At the PET-OMat-S (machine-learned potential) level, PdAuIn2 (P-3m1) (+3% (0001) biaxial strain) shows an average volume per atom of 23 Å^3/atom. According to HISS, Nb2As (I4/mmm) has an average volume per atom of 17 Å^3/atom.